[DFT (PBEsol)] Rh3Ir (space group #221), -1.5% uniaxial strain along [001] (remark: without LO-TO splitting): highest-frequency Γ mode without LO–TO splitting = 241 cm⁻¹
[r2SCAN meta-GGA] CaZr2Ir2 (space group #139), -1.5% biaxial strain in the (001) plane (remark: without LO-TO splitting): highest-frequency Γ mode without LO–TO splitting = 244 cm⁻¹
[PET-OMAD-S (machine-learned potential)] Zr3C2N (space group I4/mmm): bulk modulus = 225 GPa
[WC] SnGe (space group #164), at 2 GPa: density of states within about 0.2 eV of the Fermi energy = 0.238 states/eV per atom, ⟨v_F⟩ = 4.759 10⁵ m/s
[B1WC] cesium silver indium chloride double perovskite (space group #225): computed energy gap = 2.22 eV
[HSE06 hybrid DFT] ZnGa2SiAs4 (space group I-42m), +2% biaxial strain in the (100) plane, other dimensions held: average nearest-neighbor distance = 2.433 Å, shortest Si–neighbor distance in the first coordination shell = 2.396 Å, longest Si bond length in the first coordination shell = 2.396 Å
[r2SCAN meta-GGA] K2GeSnBi2 (space group #156): c44 = 13.27 GPa, ν_H = 0.246, longitudinal wave speed c_L in a polycrystal = 2.845 km/s, shear sound speed (polycrystalline) = 1.650 km/s, Debye characteristic temperature from elastic data = 164.4 K
[DFT (PBEsol)] CuRhPt2Al4 (space group P4mm): density of states within about 0.2 eV of the Fermi energy = 0.355 states/eV per atom, c11 = 187.2 GPa, c12 = 199.4 GPa, c13 = 154.5 GPa, c33 = 253.8 GPa, c44 = 96.79 GPa
[rMS-RPBEl] SrCaPt3Zn (space group #160), at 15 GPa: cell volume per atom = 17.3 Å³/atom
[DFT-LDA] CaTiIr2 (space group #123): cell volume per atom = 16.3 Å³/atom
[r2SCAN meta-GGA] Cs2SrPb2Se4 (space group #12) (remark: without LO-TO splitting): highest-frequency Γ mode without LO–TO splitting = 178 cm⁻¹
[SCAN] CdInAlTe4 (space group #82): hole effective mass m_h* harmonically averaged over directions = 0.280 m_0